formula, symmetry, case, functional, remark, result
amorphous In-Ga-Zn-O (In:Ga:Zn = 1:3:6), -, "Ga atom (with a share of the trapped electrons; neighbours O at 1.91, 1.93 and 1.96 Å; nearest metal Zn at 2.55 Å; 1.65 Å from the defect) at an O vacancy with one H 2.5 Å away (charge -1; as H on metal; the missing O was bonded to 1 Ga and 2 Zn; the metals nearest to the vacant site are Zn at 1.3 Å, Ga at 1.7 Å, Ga at 2.8 Å, Zn at 2.9 Å and Zn at 3.4 Å)", r²SCAN, "such values missed their lab check; a learned potential made the glass; metals trap two of the electrons, and in HSE06 such forms are almost never as stable as charge +1", quadrupole coupling C_Q of ⁷¹Ga -25.4 MHz; field-gradient asymmetry η 0.31
dissociation of adsorbed N₂O into adsorbed NO and N on CH₂CHCH₂-precovered Rh(111) (3.0 CH₂CHCH₂ per nm²), -, 1.01 nm² cell, harmonic transition-state theory on rev-vdW-DF2, this method missed its lab check on clean surfaces' barriers, "log10 of the forward rate constant in s⁻¹ (200 °C) 10.3; log10 of the forward rate constant in s⁻¹ (300 °C) 10.7; log10 of the forward rate constant in s⁻¹ (400 °C) 10.9; log10 of the backward rate constant in s⁻¹ (300 °C, per site at unit coverages) -4.6; log10 of the reaction probability per collision from the gas (300 °C, if the layer doesn't block it) -0.1"
β-Ga2O3, C2/m, "Be on Ga's site next to Fe on Ga's site, in its lowest form at each charge", DD-r²SCAN, not checked against measurements, relaxation volume (charge 0) -5.3 Å³
cobalt, Fm3̄m, "Mn_Co-C_i pair, 108-site supercell, 3.06 Å apart, sharing 3 host neighbours, C beside 6 Co", r²SCAN, -, magnetic moment of Mn 3.49 μB; magnetic moment of C 0.14 μB
monoclinic zirconium dioxide, P2₁/c, "Au_Zr center, charge +1, atom: Au with 6 O at 1.97 to 2.10 Å, part of the defect", r²SCAN ΔSCF, "such values missed their lab check, which had only other elements; the frozen core may make Au's shifts too large", initial-state part of the Au 4f shift (relative to Au on Zr's site at charge -3) 5.88 eV
diamond cubic silicon, Fd3̄m, "nearest-neighbor Pt_Si–S_Si pair, charge +1, spin 1/2, about C1 symmetry", HSE06, -, net spin on all the Pt atoms 0.25 electrons; net spin on all the S atoms 0.02 electrons; net spin on all the Si atoms 0.73 electrons
HCOOH* → COOH* + H* on Ru(101̄5) already carrying 8.9 × 10¹⁴ O adatoms/cm², -, 1.35 nm² cell, RPBE//rev-vdW-DF2, "the layer rearranges into a higher form than its reference, and a lower one may exist; the search may have missed a lower arrangement of the layer", activation barrier from the adsorbed reactant 1.06 eV; reverse activation barrier from the separately adsorbed products 0.45 eV
vacant O site near the interface of (001)-oriented monoclinic ZrO₂ on amorphous SiO₂, -, "5.9 Å into the monoclinic ZrO2 from interface 2, at a site bonded to 3 Zr", HISS, one site in one model; the same calculation in HSE06 missed its lab check, transition level above valence band of monoclinic ZrO2 (+2/+1) 4.37 eV; transition level above valence band of monoclinic ZrO2 (+1/0) 4.80 eV; transition level above valence band of monoclinic ZrO2 (0/-1) 5.81 eV; transition level above valence band of monoclinic ZrO2 (-1/-2) 6.02 eV
gaseous W(PF3)2, -, name: bis(trifluorophosphine)tungsten, binary-encounter-Bethe (BEB) theory on G0W0 levels//ωB97X-D3(BJ), not checked against measurements, peak total electron-impact ionization cross section 19.3 Å²; electron energy at the peak of the ionization cross section 89 eV
subsurface interstitial N under the Si-terminated C49-TiSi2(021) surface, -, "axes a < c < b, the most weakly bound atom of an adsorbed layer of 4.9 N atoms/nm² (4 per cell), with the others left on the surface, most stable site 2.37 to 4.73 Å deep", RPBE on rescaled rev-vdW-DF2 geometries, the same calculation in rev-vdW-DF2 missed its lab check on pure metals; the real surface would probably be partly covered by its own adatoms, energy relative to N on the surface 2.01 eV
single oxygen vacancy with an added NH unit near the amorphous Al₂O₃/amorphous SiO₂ heterointerface, -, 0.6 Å into the amorphous Al2O3 from interface 1, HSE06, one site in one model; this method missed its lab check, isotropic N-14 hyperfine coupling of the atom with the most spin (charge state +1) 30.8 MHz
2H-aluminum nitride, -, "nearest-neighbor Ca_Al–Li_Al pair, charge -2, spin 1/2, about Cs symmetry, nucleus: Li with 4 N at 1.98 to 2.07 Å, part of the defect, 2.07 Å from the atom with the most spin", r²SCAN on HSE06 geometries, -, isotropic ⁷Li hyperfine coupling a -4.33 MHz; axial ⁷Li hyperfine coupling b (A∥ = a + 2b) 2.36 MHz; quadrupole coupling eQVzz/h of ⁷Li -0.19 MHz; net spin on the atom (in its Voronoi cell) 0.002 electrons
vacuum-separated Hf₀.₅Zr₀.₅O₂ (001) slab containing 6 cation planes and constructed from the non-centrosymmetric orthorhombic structure (space group Pca2_1), -, "polar axis c, Hf and Zr in alternate planes, 1×2 cell, with 2 × (OH⁻ added on the positive face and H⁺ added on the negative face), doped with 2 Dy for Hf and 1 O vacancy per 53 Å² cell, dopants in the middle layers", one-shot HSE06 on r²SCAN+rVV10 orbitals and geometries, not checked against measurements; includes the doped film's leaving its phase; includes a move of the O vacancy to the surface, solution energy (taking up bixbyite Dy2O3 and giving off monoclinic HfO2) -0.582 eV per Dy
single interstitial Co atom in a-Nb₂O₅, -, "charge +1, Fermi level at mid-gap, mean over cells' lowest sites", DD-PBE0 on r²SCAN geometries, not checked against measurements; a learned potential made the glass; an electronic state is unsure, solution energy (against a free Co atom) -4.44 eV
"shorted Hf₀.₅Zr₀.₅O₂-based FeCAP (Pca21 phase, (111) orientation) with Pt(111) electrodes", -, "6 cation planes thick, ordered alloy, fcc Pt strained to fit the film, abrupt single-domain model, polarization counted from cubic fluorite, with Y in place of all the outermost cations and 1/2 O removed for each outermost cation at its top interface", r²SCAN+rVV10, "not checked against measurements; an electrode reconstructed; such voltages were far off in lab checks, mostly with the wrong sign", "built-in voltage (top electron barrier minus bottom, at zero displacement field) 0.75 V"
Si diffusion along the coincidence interface of Rh(111) with Al-terminated α-Al2O3(0001), -, "matched at 3:1 surface cells, rotated by 30°, Al2O3 strained by -2.2% and -2.2%", RPBE, the same calculation in r2SCAN missed its lab check; an idealized interface; the cell's two interfaces act on each other across the thin layer, segregation energy from its most stable site in bulk Rh (negative if bound) -0.47 eV